Calculated properties

r²SCAN predicts that HfZrNiP (space group P2$_1$/m, No. 11) has a formation enthalpy of -1.04 eV per atom. r2SCAN+rVV10 gives CdCN$_3$H$_6$I$_3$ (space group Cc, No. 9) an EFG V$_{zz}$ (Cd) of 5.18 ×10²¹ V/m², an electric field gradient asymmetry η at the cadmium nucleus of 0.77, an EFG V$_{zz}$ (C) of 2.69 ×10²¹ V/m² and an electric field gradient asymmetry η at the carbon nucleus of 0.06. r²SCAN gives Y$_3$Au$_2$Zn$_2$Si$_4$ (space group Immm, No. 71) an imaginary dielectric function ε$_2$ (interband only) at 0.5 eV of 34, an imaginary dielectric function ε$_2$ (interband only) at 0.75 eV of 22, an imaginary dielectric function ε$_2$ (interband only) at 1 eV of 19, an imaginary dielectric function ε$_2$ (interband only) at 1.25 eV of 20, an imaginary dielectric function ε$_2$ (interband only) at 1.5 eV of 20 and an imaginary dielectric function ε$_2$ (interband only) at 2 eV of 18. r²SCAN predicts that Hf$_5$Cu$_3$ (space group P4/mmm, No. 123) has an imaginary dielectric function ε$_2$ (interband only) at 3 eV of 15 and an imaginary dielectric function ε$_2$ (interband only) at 5 eV of 9.5. r²SCAN predicts that CuAl (space group Cmcm, No. 63) has a color coordinate L* of 83, a CIE 1976 a* coordinate of 2, a b* (CIELAB color) of 1 and a CIELAB chroma of 2. r2SCAN+rVV10 predicts that BiPoCl (space group P3m1, No. 156) has an effective mass of electrons of 0.14 m_e. r2SCAN+rVV10 predicts that C16H15 (space group P-1) has an energy separation between the two highest valence bands of 1.09 eV. r2SCAN+U gives InGa2NpI6 (space group R3) a number of electrons in occupied 6d states per Np atom of 1.8, a number of electrons in occupied 5f states per Np atom of 4.2, a barycentre of the filled part of the Np 5f band referenced to the valence band edge E$_v$ of -1.14 eV, a number of electrons in occupied 5p states per I atom of 5.2 and a barycentre of the filled part of the I 5p band referenced to the valence band edge E$_v$ of -2.32 eV. HSE predicts that C$_{28}$H$_{26}$Cu$_2$N$_6$S$_4$ (space group P-1, No. 2) has a calculated minimum direct band gap of 1.68 eV and a calculated band gap with SOC of 1.66 eV. r²SCAN gives Zn$_2$TeO$_5$ (space group C2/c, No. 15) an average QTAIM atomic volume of Zn of 9.2 Å3, an average QTAIM atomic volume of Te of 8.6 Å3 and an average QTAIM atomic volume of O of 12.5 Å3. r²SCAN gives ThCu$_3$Al$_2$ (space group Cmmm, No. 65) a Fermi-level DOS projected onto Th 6d orbitals (per eV per Th atom) of 0.60, a Fermi-level DOS projected onto Th 5f orbitals (per eV per Th atom) of 0.23, a Fermi-level DOS projected onto Cu 3d orbitals (per eV per Cu atom) of 0.074 and a Fermi-level DOS projected onto Al 3p orbitals (per eV per Al atom) of 0.31. r²SCAN gives YWN$_2$ (space group Pnma, No. 62) an imaginary dielectric function ε$_2$ (interband only) at 3 eV of 11 and an imaginary dielectric function ε$_2$ (interband only) at 5 eV of 6.6. r2SCAN+rVV10 gives C$_{13}$H$_{11}$BrO$_5$ (space group P-1, No. 2) a calculated energy band gap of 2.53 eV. r2SCAN+U predicts that BaV$_2$F$_7$ (space group P2$_1$/c, No. 14) has an electron DOS mass m$_{de}$ of 17 m_e, a conduction band effective density of states N$_c$ at 300 K of 1.8e+21 cm^-3, an E(next same-spin CB) − E(lowest CB) of 0.00 eV, a ΔE from CBM to opposite-spin CBM of 2.07 eV, an effective mass of holes of 17 m_e and a hole DOS effective mass of 8.2 m_e. r2SCAN+rVV10 gives CaHg$_2$Cl$_6$ (space group P-1, No. 2) an energy above the ground-state hull of 30 meV per atom, an atomisation energy per atom of 2.76 eV per atom, a volumetric mass density of 4.43 g/cm^3 and a heat of formation with spin-orbit effects included of -1.464 eV per atom. r2SCAN shifted to the HSE06 gap predicts that RbBa$_2$PtO$_4$ (space group I4/mmm, No. 139) has a calculated onset energy in excess of the band gap E$_g$ of 0.11 eV, a direct absorption edge (α = 10 μm⁻¹) of 1.84 eV, a direct-transition absorption coefficient α(589 nm) of 2.7 per μm and a limiting efficiency of a 0.5-micrometre-thick solar cell based on the direct absorption spectrum of 20.8 %. r²SCAN predicts that La2RuRhP2O2 (space group P-4m2) has a Fermi-level DOS projected onto La 5d orbitals (per eV per La atom) of 0.093, a Fermi-level DOS projected onto La 4f orbitals (per eV per La atom) of 0.029, a Fermi-level DOS projected onto Ru 4d orbitals (per eV per Ru atom) of 0.26, a Fermi-level DOS projected onto Rh 4d orbitals (per eV per Rh atom) of 0.17, a Fermi-level DOS projected onto P 3p orbitals (per eV per P atom) of 0.17 and a Fermi-level DOS projected onto O 2p orbitals (per eV per O atom) of 0.019. HSE predicts that NaFe(SeO3)2 (space group Pnma) has a largest sphere-integrated Fe moment magnitude of 4.05 μB and a largest sphere-integrated O moment magnitude of 0.10 μB. r²SCAN gives HfTiPd4Zn2 (space group P4/mmm) an average QTAIM atomic volume of Hf of 12.7 Å3, an average QTAIM atomic volume of Ti of 9.8 Å3, an average QTAIM atomic volume of Pd of 18.8 Å3 and an average QTAIM atomic volume of Zn of 12.6 Å3. r²SCAN predicts that TbNi2B2 (space group C2/c) has a ⟨q$_{Bader}$⟩(Tb) of 1.65 e, a ⟨q$_{Bader}$⟩(Ni) of -0.30 e and a ⟨q$_{Bader}$⟩(B) of -0.53 e. r²SCAN gives Li$_3$GdSb$_2$ (space group P-3m1, No. 164) a m$_n$* parallel to the (001) plane of 0.31 m_e and an effective mass of electrons along the crystallographic c axis of 0.49 m_e. r²SCAN predicts that Y$_{10}$RuZn$_3$ (space group P6$_3$/mmc, No. 194) has a magnetic moment of 0.08 μB per atom. r²SCAN gives strontium hexafluoroarsenate (Sr(AsF$_6$)$_2$) (space group I-42d, No. 122) a cell volume per atom of 17.3 Å³/atom. r2SCAN+rVV10 predicts that TiV$_2$Te$_6$ (space group P-1, No. 2) has a number of electrons in occupied 3d states per Ti atom of 2.8, an E$_F$-referenced center of mass of the occupied Ti 3d partial DOS of -2.24 eV, a number of electrons in occupied 3d states per V atom of 3.9, an E$_F$-referenced center of mass of the occupied V 3d partial DOS of -1.77 eV, a number of electrons in occupied 5s states per Te atom of 1.9 and an E$_F$-referenced center of mass of the occupied Te 5s partial DOS of -11.08 eV.